First-principles data

[DFT (r2SCAN)] TaFeGe [Pnma]: ratio of the second-greatest to the greatest of the three principal plasma energies = 0.96, share of sunlight that a flat surface absorbs = 45 %, transmittance of daylight through a film 200 nm thick = 0.00 %, plasmonic quality −ε1/ε2 at 555 nm = 0.00, reflectance at 555 nm = 49 %, contrast of the reflectance between polarisations at 555 nm = 1 points
[DFT (r2SCAN)] monoclinic Pt₃Si [C2/m]: ratio of the second-greatest to the greatest of the three principal plasma energies = 0.91, share of sunlight that a flat surface absorbs = 43 %, transmittance of daylight through a film 10 nm thick = 18 %, plasmonic quality −ε1/ε2 at 633 nm = 0.00, reflectance at 633 nm = 56 %, contrast of the reflectance between polarisations at 633 nm = 9 points
[DFT (r2SCAN)] orthorhombic CaPdIn [Pnma]: ratio of the second-greatest to the greatest of the three principal plasma energies = 0.77, share of sunlight that a flat surface absorbs = 36 %, transmittance of daylight through a film 10 nm thick = 34 %, plasmonic quality −ε1/ε2 at 633 nm = 0.58, reflectance at 633 nm = 60 %, contrast of the reflectance between polarisations at 633 nm = 18 points
[r2SCAN+rVV10] Ga4Bi3As [P-43m] (remark: only rough, in a semimetal): ratio of the second-greatest to the greatest of the three principal plasma energies = 1
[DFT (r2SCAN)] orthorhombic VMoAs₂ [Pmc2₁]: ratio of the second-greatest to the greatest of the three principal plasma energies = 0.92, share of sunlight that a flat surface absorbs = 47 %, transmittance of daylight through a film 200 nm thick = 0.00 %, plasmonic quality −ε1/ε2 at 555 nm = 0.00, reflectance at 555 nm = 47 %, contrast of the reflectance between polarisations at 555 nm = 3 points
[DFT (r2SCAN)] hexagonal Ba₃Pd₂Au₃ [P6̄2m]: ratio of the second-greatest to the greatest of the three principal plasma energies = 1, share of sunlight that a flat surface absorbs = 57 %, transmittance of daylight through a film 10 nm thick = 44 %, plasmonic quality −ε1/ε2 at 633 nm = 0.00, reflectance at 633 nm = 40 %, contrast of the reflectance between polarisations at 633 nm = 16 points
[DFT (r2SCAN)] cubic Y₂AuAl [Fm3̄m]: ratio of the second-greatest to the greatest of the three principal plasma energies = 1, share of sunlight that a flat surface absorbs = 47 %, transmittance of daylight through a film 200 nm thick = 0.00 %, plasmonic quality −ε1/ε2 at 555 nm = 0.00, reflectance at 555 nm = 46 %, contrast of the reflectance between polarisations at 555 nm = 0 points
[DFT (r2SCAN)] orthorhombic SmPdSn [Pnma]: ratio of the second-greatest to the greatest of the three principal plasma energies = 0.81, share of sunlight that a flat surface absorbs = 51 %, transmittance of daylight through a film 10 nm thick = 37 %, plasmonic quality −ε1/ε2 at 633 nm = 0.00, reflectance at 633 nm = 45 %, contrast of the reflectance between polarisations at 633 nm = 18 points
[DFT (r2SCAN)] tetragonal Ti₄NbN₄ [I4/m]: ratio of the second-greatest to the greatest of the three principal plasma energies = 1, share of sunlight that a flat surface absorbs = 37 %, transmittance of daylight through a film 10 nm thick = 20 %, plasmonic quality −ε1/ε2 at 633 nm = 0.32, reflectance at 633 nm = 67 %, contrast of the reflectance between polarisations at 633 nm = 6 points
[DFT (r2SCAN)] V2Si [Pnma]: ratio of the second-greatest to the greatest of the three principal plasma energies = 0.84, share of sunlight that a flat surface absorbs = 42 %, transmittance of daylight through a film 10 nm thick = 19 %, plasmonic quality −ε1/ε2 at 633 nm = 0.00, reflectance at 633 nm = 57 %, contrast of the reflectance between polarisations at 633 nm = 0 points
[r2SCAN+rVV10] orthorhombic Sr₃MgIn [Cmcm]: ratio of the second-greatest to the greatest of the three principal plasma energies = 0.93, share of sunlight that a flat surface absorbs = 37 %, transmittance of daylight through a film 10 nm thick = 44 %, plasmonic quality −ε1/ε2 at 633 nm = 0.81, reflectance at 633 nm = 60 %, contrast of the reflectance between polarisations at 633 nm = 5 points
[DFT (r2SCAN)] pyrochlore Er₂V₂O₇ (remark: only rough, in a semimetal): ratio of the second-greatest to the greatest of the three principal plasma energies = 1